Simulation summary

Calculations on Al3PtTi12 (P4/mmm) with r2SCAN yield an electrons per atom (filled shells, Ti 3d) of 2.9, a band centre from the Fermi level (filled shells, Ti 3d) of -1.27 eV, an electrons per atom (filled shells, Pt 5d) of 8.9, a band centre from the Fermi level (filled shells, Pt 5d) of -3.86 eV, an electrons per atom (filled shells, Al 3p) of 2.7 and a band centre from the Fermi level (filled shells, Al 3p) of -2.43 eV.
With r2SCAN+rVV10, we obtain for Ag2KRbBr4 (I222) an electrons per atom (filled shells, Br 4p) of 5.6 and a band centre from the valence band top (filled shells, Br 4p) of -2.43 eV.
With r2SCAN+rVV10, we obtain for AcTl2CsCl6 (R3) an electrons per atom (filled shells, Cs 5p) of 6.0, a band centre from the valence band top (filled shells, Cs 5p) of -6.51 eV, an electrons per atom (filled shells, Tl 6s) of 1.9, a band centre from the valence band top (filled shells, Tl 6s) of -2.82 eV, an electrons per atom (filled shells, Tl 6p) of 0.7 and an electrons per atom (filled shells, Ac 6d) of 1.5.
With r2SCAN, we obtain for ZnAuYLa (F-43m) an electrons per atom (filled shells, La 5d) of 2.7, a band centre from the Fermi level (filled shells, La 5d) of -2.18 eV, an electrons per atom (filled shells, La 4f) of 0.2, a band centre from the Fermi level (filled shells, La 4f) of -1.61 eV, an electrons per atom (filled shells, Y 4d) of 2.0 and a band centre from the Fermi level (filled shells, Y 4d) of -2.09 eV.
With r2SCAN, we obtain for Pt2La3Ge3 (Cmcm) an electrons per atom (filled shells, La 5d) of 2.0, a band centre from the Fermi level (filled shells, La 5d) of -2.49 eV, an electrons per atom (filled shells, La 4f) of 0.2, a band centre from the Fermi level (filled shells, La 4f) of -1.75 eV, an electrons per atom (filled shells, Pt 5d) of 8.9 and a band centre from the Fermi level (filled shells, Pt 5d) of -3.46 eV.
Calculations on ScHf3Zr2N6 (C2/m) with r2SCAN yield an electrons per atom (filled shells, Sc 3d) of 1.6, a band centre from the Fermi level (filled shells, Sc 3d) of -4.25 eV, an electrons per atom (filled shells, Hf 5d) of 2.3, a band centre from the Fermi level (filled shells, Hf 5d) of -4.92 eV, an electrons per atom (filled shells, Zr 4d) of 2.5 and a band centre from the Fermi level (filled shells, Zr 4d) of -4.09 eV.
With r2SCAN, we obtain for lanthanum zirconate (La2Zr2O7) (Fd-3m) an electrons per atom (filled shells, O 2p) of 4.9 and a band centre from the valence band top (filled shells, O 2p) of -1.63 eV.
Calculations on ZrNp3Rb3Se8 (R-3m) with r2SCAN+rVV10 yield an electrons per atom (filled shells, Rb 4p) of 6.0, a band centre from the valence band top (filled shells, Rb 4p) of -11.74 eV, an electrons per atom (filled shells, Np 6d) of 1.9, an electrons per atom (filled shells, Np 5f) of 4.2, a band centre from the valence band top (filled shells, Np 5f) of -0.63 eV and an electrons per atom (filled shells, Zr 4d) of 2.6.
Calculations on CrMg2SbO6 (P21/m) with r2SCAN+U yield an electrons per atom (filled shells, O 2p) of 5.2 and a band centre from the valence band top (filled shells, O 2p) of -3.56 eV.
Calculations on La8As4P3S (R-3m) with r2SCAN+rVV10 yield an electrons per atom (filled shells, La 5d) of 1.9, an electrons per atom (filled shells, La 4f) of 0.2, a band centre from the Fermi level (filled shells, La 4f) of -1.88 eV, an electrons per atom (filled shells, As 4s) of 1.5, a band centre from the Fermi level (filled shells, As 4s) of -10.12 eV and an electrons per atom (filled shells, As 4p) of 3.8.
With r2SCAN, we obtain for AuCuSc2C (P4/mmm) an electrons per atom (filled shells, Sc 3d) of 1.8, a band centre from the Fermi level (filled shells, Sc 3d) of -2.53 eV, an electrons per atom (filled shells, Cu 3d) of 9.6, a band centre from the Fermi level (filled shells, Cu 3d) of -3.54 eV, an electrons per atom (filled shells, Au 5d) of 9.6 and a band centre from the Fermi level (filled shells, Au 5d) of -5.08 eV.
Calculations on UAg2K2S4 (C2/m) with r2SCAN yield an electrons per atom (filled shells, K 3p) of 6.0, a band centre from the valence band top (filled shells, K 3p) of -14.46 eV, an electrons per atom (filled shells, Ag 4d) of 9.8, a band centre from the valence band top (filled shells, Ag 4d) of -4.39 eV, an electrons per atom (filled shells, U 6d) of 2.4 and an electrons per atom (filled shells, U 5f) of 2.9.
With r2SCAN, we obtain for ZnCuNa2F8 (Cmmm) an electrons per atom (filled shells, Cu 3d) of 8.6, a band centre from the Fermi level (filled shells, Cu 3d) of -3.76 eV, an electrons per atom (filled shells, Zn 3d) of 9.7, a band centre from the Fermi level (filled shells, Zn 3d) of -4.34 eV, an electrons per atom (filled shells, F 2p) of 5.7 and a band centre from the Fermi level (filled shells, F 2p) of -2.03 eV.
With r2SCAN, we obtain for AuRhNiTi (Pmmm) an electrons per atom (filled shells, Au 5d) of 9.5 and a band centre from the Fermi level (filled shells, Au 5d) of -5.94 eV.
With r2SCAN+rVV10, we obtain for Sr6Sn2NSe (Fm-3m) an electrons per atom (filled shells, Sn 5s) of 1.8, a band centre from the Fermi level (filled shells, Sn 5s) of -6.03 eV, an electrons per atom (filled shells, Sn 5p) of 4.1, a band centre from the Fermi level (filled shells, Sn 5p) of -0.57 eV, an electrons per atom (filled shells, N 2p) of 4.9 and a band centre from the Fermi level (filled shells, N 2p) of -1.62 eV.
With r2SCAN+rVV10, we obtain for C10H11Br2CuNO5S (P-1) an electrons per atom (filled shells, C 2p) of 2.7, a band centre from the valence band top (filled shells, C 2p) of -5.65 eV, an electrons per atom (filled shells, O 2p) of 4.8, a band centre from the valence band top (filled shells, O 2p) of -4.32 eV, an electrons per atom (filled shells, S 3p) of 1.4 and a band centre from the valence band top (filled shells, S 3p) of -7.32 eV.